Computed values

tetragonal Ta<sub>2</sub>NbRe<sub>2</sub> [I4/mmm], (103) facet | r2SCAN meta-GGA | specific surface energy 3.4 J m⁻²
orthorhombic HfO<sub>2</sub> [Pca2<sub>1</sub>], (111) facet | r2SCAN meta-GGA | specific surface energy 1.5 J m⁻²
trigonal TiMo<sub>2</sub> [P-3m1], (10-11) facet | r2SCAN+rVV10 | specific surface energy 3.1 J m⁻²
monoclinic V<sub>2</sub>WO<sub>8</sub> [Cm], (010) facet | r2SCAN+rVV10 | specific surface energy 0.9 J m⁻²
tetragonal MgHfGa<sub>2</sub> [P4/mmm], (311) facet | DFT (PBEsol) | specific surface energy 1.4 J m⁻²
trigonal Li<sub>5</sub>Ga<sub>2</sub>Al<sub>2</sub> [P-3m1], (0001) facet | DFT (PBEsol) | specific surface energy 0.6 J m⁻²
tetragonal CuBe<sub>2</sub>BS<sub>4</sub> [I-4], (103) facet | r2SCAN meta-GGA | specific surface energy 0.7 J m⁻²
Na3SnCl7 [Cm], (100) surface | r2SCAN+rVV10 | specific surface energy 0.1 J m⁻²